* Hf5TiNi4Zn2 (I4/mmm, No. 139): DFT-PBEsol DOS near EF (about ±0.4 eV) 1.029 states/eV per atom
* HfAlC2 (P4/mmm, No. 123), neutral Al antisite on the Hf site (AlHf), 32-site supercell: MS-PBEl DOS near EF (about ±0.4 eV) 0.501 states/eV per atom
* In2Al4N3P3 (P1, No. 1): DFT-r2SCAN DOS near EF (about ±0.4 eV) 0.084 states/eV per atom
* CuMn2Se4 (I41/amd), Co substituting for Mn, 1 in 8: DFT-PBEsol DOS near EF (about ±0.4 eV) 0.599 states/eV per atom, DOS spin polarization near EF -33.25 %, cell spin magnetic moment 17.78 μB, max. atomic spin moment ms 2.593 μB
* L1₂-ordered Pt3Ag, Zn substituting for Pt (ZnPt), substitution level 1/24: DFT-r2SCAN DOS near EF (about ±0.4 eV) 0.797 states/eV per atom
* AuCuSn2 (P3m1, No. 156), In substituting for Sn (InSn) (site 4 of 8), substitution level 1/24: SOGGA DOS near EF (about ±0.4 eV) 0.346 states/eV per atom
* SnPbSi4CGe5 (R3): DFT-HSE06 DOS near EF (about ±0.4 eV) 0.076 states/eV per atom
* Zr6B2CS3 (P-1, No. 2), Se substituting for S (SeS) (site 1 of 2), substitution level 1/9: DFT-HSE06 DOS near EF (about ±0.4 eV) 0.264 states/eV per atom
* W2TiVO8 (P2/m, No. 10): DFT-r2SCAN (remark: not the ground state) DOS near EF (about ±0.4 eV) 0.376 states/eV per atom, DOS spin polarization near EF 42.46 %, max. atomic spin moment ms 1.759 μB
* La2IrRhAu (Pm, No. 6): DFT-r2SCAN DOS near EF (about ±0.4 eV) 0.589 states/eV per atom, arithmetic mean of the Voigt and Reuss shear moduli 20.34 GPa, Young's modulus (Voigt–Reuss–Hill average) 56.61 GPa, energy of mixing ΔE_mix (reference states: La2Rh2Au and La2Ir2Au, both in space group Cmmm) 1.928 meV/atom, ν_VRH 0.392, isotropic aggregate VP 3.229 km s⁻¹
* ordered Hf0.5Ti1.5C (P63/mmc, No. 194), neutral Hf antisite on the Ti site (HfTi) (3-fold site), 48-site supercell: DFT-PBEsol DOS near EF (about ±0.4 eV) 0.610 states/eV per atom
* HfTiSe3Te (P3m1, No. 156), I substituting for Te (ITe), substitution level 1/4: r2SCAN+D3(BJ) DOS near EF (about ±0.4 eV) 0.428 states/eV per atom
* TaMoSi (P-62m, No. 189), Sb substituting for Si (SbSi) (6-fold site), substitution level 1/9: DFT-PBEsol DOS near EF (about ±0.4 eV) 0.365 states/eV per atom
* ScPd (Pm-3m, No. 221), Ag substituting for Pd (AgPd), 12.5% Ag-doped: EV93 (remark: doubtful) DOS near EF (about ±0.4 eV) 0.738 states/eV per atom
* Sc5TeSe5 (P-1, No. 2), Br substituting for Se (BrSe) (site 3 of 3), substitution level 1/15: DFT-r2SCAN DOS near EF (about ±0.4 eV) 0.497 states/eV per atom
* Ti3Cr3CN5 (P3m1), B substituting for N (site 1 of 5), 1 in 20: DFT-PBEsol (remark: not the ground state; doubtful: the cell isn't fully relaxed) DOS near EF (about ±0.4 eV) 0.575 states/eV per atom, DOS spin polarization near EF 19.14 %, cell spin magnetic moment 15.61 μB, max. atomic spin moment ms 2.097 μB
* Mg3Y4Sn (R-3m, No. 166), Pb substituting for Mg (PbMg) (next to 3 Mg, 3 Sn and 8 Y), substitution level 1/12: DFT-r2SCAN DOS near EF (about ±0.4 eV) 0.674 states/eV per atom
* Ti10Sn7 (P-31m, No. 162), Mo substituting for Ti (MoTi) (14-fold site), substitution level 1/20: SG4 DOS near EF (about ±0.4 eV) 0.823 states/eV per atom
* gamma-trititanium pentoxide, Se substituting for O (SeO) (site 1 of 3), substitution level 1/20: DFT-r2SCAN (remark: doubtful: the average over energy may be far from the value at the Fermi level itself, and can even change the other way) DOS near EF (about ±0.4 eV) 0.652 states/eV per atom
* Mg5Pt6Al (Immm, No. 71), Ni substituting for Pt (NiPt) (13-fold site), substitution level 1/12: rMS-RPBEl DOS near EF (about ±0.4 eV) 0.238 states/eV per atom
* In3SbSe2 (I4/mmm, No. 139), neutral In antisite on the Sb site (InSb), 30-site supercell: DFT-r2SCAN DOS near EF (about ±0.4 eV) 0.295 states/eV per atom
* Sr3Au2In7 (C2/m, No. 12), Ga substituting for In (GaIn) (7-fold site), substitution level 1/21: WC DOS near EF (about ±0.4 eV) 0.412 states/eV per atom
* AlB2-type ZrB2 (P6/mmm), La substituting for Zr, 1 in 8: r2SCAN+SOC DOS near EF (about ±0.4 eV) 0.120 states/eV per atom
* La7Pt2Te2 (Imm2, No. 44): vdW-DF3-opt2 DOS near EF (about ±0.4 eV) 1.097 states/eV per atom
* Cu10Sn3 (P63/m), Ag substituting for Cu (site 1 of 4), 1 in 20: DFT-PBEsol DOS near EF (about ±0.4 eV) 0.229 states/eV per atom
* copper(III) oxide (Cmmm, No. 65), Cd substituting for Cu (CdCu) (site 2 of 3), substitution level 1/12: DFT-PBEsol DOS near EF (about ±0.4 eV) 0.635 states/eV per atom, DOS spin polarization near EF -4.21 %, cell spin magnetic moment 2.062 μB, max. atomic spin moment ms 0.133 μB
* Ta3Mo3CN3 (P4mm, No. 99): r2SCAN+SOC DOS near EF (about ±0.4 eV) 0.380 states/eV per atom
* Y2Ni2Cu3 (C2/m, No. 12): DFT-PBEsol DOS near EF (about ±0.4 eV) 0.603 states/eV per atom
* In3Te (R-3m, No. 166), neutral interstitial C (C_i), 28-site supercell: DFT-r2SCAN DOS near EF (about ±0.4 eV) 0.359 states/eV per atom
* Y3Zn2Ga (P-3m1, No. 164), neutral Ga monovacancy (VGa), 36-site supercell: BEEF-vdW DOS near EF (about ±0.4 eV) 0.852 states/eV per atom
* AgSn5 (Fmmm), In substituting for Ag, 1 in 4: DFT-HSE06 DOS near EF (about ±0.4 eV) 0.423 states/eV per atom
* ScRhGa5 (P4/mmm, No. 123), Ni substituting for Rh (NiRh), substitution level 1/4: r2SCAN+rVV10 DOS near EF (about ±0.4 eV) 0.278 states/eV per atom